First-principles data

crystal  space group  case  functional  result
AlB3N4  P-6m2, #187  at a pressure of 1 GPa  r²SCAN+D4  volume 10.4 A^3/atom
HfSn2S5Se  P3m1, #156  -  PBE+D3(BJ)  theoretical minimum direct band gap 1.186 eV